crystal & space group & case & functional & remark & result & experiment \\
\hline
Ca3Ag2 & P4/mbm & - & PET-OMat-S (machine-learned potential) & - & elastic modulus C44 19.08 GPa; Voigt-Reuss-Hill Poisson ratio ν_VRH 0.299; polycrystalline longitudinal sound velocity 3.517 km/s; shear sound speed (polycrystalline) 1.882 km/s; Debye temperature derived from elastic moduli 203.0 K & - \\
Ca2Pt3Cu & R-3m & neutral Pt(Ca), pure-element reservoirs, 24-atom supercell & SevenNet-l3i5 (machine-learned potential) & - & E_form 1.89 eV & - \\
Ca3PdNi & P21/m & - & DFT (PBEsol) & - & cell volume per atom 24.1 A^3/atom & - \\
BaAl4O7 & C2/c & neutral V(Al) (site 2 of 2), supercell of 48 atoms & DSH & - & calculated gap between the highest occupied and lowest unoccupied levels 5.276 eV; total magnetic moment per cell 3 Bohr magnetons; highest spin magnetic moment among all atomic sites 0.815 Bohr magnetons & - \\
CaIn3Bi2 & C2/c & (100) surface, slab thickness = 10.6 Å & HSE06 hybrid DFT & - & electron work function 4.12 eV & - \\
Ta2Nb2MoSe10 & Cm & Bi substituting for Se (site 8 of 10), 1 in 30 & SOGGA & - & density of electronic states g(E) within roughly 0.4 eV on either side of the Fermi level 0.563 states/eV per atom & - \\
AuCu5Sn6 & R-3 & - & r2SCAN+D3(BJ)-ATM+SOC & - & density of electronic states g(E) within roughly 0.4 eV on either side of the Fermi level 0.323 states/eV per atom & - \\
ordered Hf0.5Ti0.5WO4 & Cmm2 & - & r2SCAN meta-GGA & - & a-axis lattice constant 6.822 angstrom; unit-cell edge length b 6.852 angstrom; lattice parameter c 5.860 angstrom & - \\
ordered CdS0.5Se0.5 & R3m & neutral V(Se) (site 1 of 4), pure-element reservoirs, 48-atom supercell & r2SCAN+rVV10 & doubtful: it includes the strain energy of another functional's geometry & E_form 3.02 eV & - \\
LaFeO3 & Pnma & - & HISS & - & highest spin magnetic moment among all atomic sites 4.187 Bohr magnetons & ordered moment 4.6 μB (for Fe) \\
ordered Zr0.5Ti0.5C & R-3m & (11-20) surface, slab thickness = 8.0 Å & PET-OMat-S (machine-learned potential) & - & γ_surf 3.07 J m⁻² & - \\
Ir2CoGa4 & R-3m & neutral Ir(Co), pure-element reservoirs, 28-atom supercell & DFT (PBEsol) & - & E_form -0.02 eV & - \\